In6Al7 in R-3m
functional: DFT-r2SCAN
enthalpy of formation: 0.1 eV/atom

Nb3V3Pt2 in R32
functional: N12
remark: doubtful: it includes the strain energy of another functional's geometry
enthalpy of formation: -0.4 eV/atom

TiTaAl in P63/mmc
functional: DFT-HSE06
remark: doubtful: it includes the strain energy of another functional's geometry
enthalpy of formation: -0.4 eV/atom

TbAgTe2 in P-421m
functional: mBEEF
remark: not the ground state; doubtful: it includes the strain energy of another functional's geometry
enthalpy of formation: -1.0 eV/atom

V2Al2B in Amm2
functional: DFT (LDA)
remark: doubtful: it includes the strain energy of another functional's geometry
enthalpy of formation: -0.1 eV/atom

Y4P4TeSe3 in Cm
functional: PET-MAD-S 1.6 (machine-learned potential)
enthalpy of formation: -1.5 eV/atom

Sr4CaZn in P4/mmm
functional: WC
remark: doubtful: it includes the strain energy of another functional's geometry
enthalpy of formation: 0.0 eV/atom

ScPd14Zn in P4/mmm
functional: DFT (LDA)
remark: doubtful: it includes the strain energy of another functional's geometry
enthalpy of formation: -0.3 eV/atom

Ca2MgPd2 in Immm
functional: DFT (LDA)
remark: doubtful: it includes the strain energy of another functional's geometry
enthalpy of formation: -0.7 eV/atom

V2Pt3 in I4/mmm
functional: DFT-HSE06
remark: doubtful: it includes the strain energy of another functional's geometry
enthalpy of formation: -0.6 eV/atom

NaIn2I3 in Immm
functional: DFT (LDA)
enthalpy of formation: -1.0 eV/atom

Ca2Sc2AlSe6 in C2/m
functional: DFT (LDA)
enthalpy of formation: -1.7 eV/atom

HfSc2PdCu2Zn3 in Amm2
functional: DFT-PBEsol
enthalpy of formation: -0.4 eV/atom

La2PtGa in P21/m
functional: DFT-PBEsol
enthalpy of formation: -0.8 eV/atom

Y3Co2Ni in P4/mmm
functional: PET-OMat-S (machine-learned potential)
enthalpy of formation: -0.2 eV/atom

Ti2WRu in P4/mmm
functional: DFT-HSE06
remark: doubtful: it includes the strain energy of another functional's geometry
enthalpy of formation: -0.4 eV/atom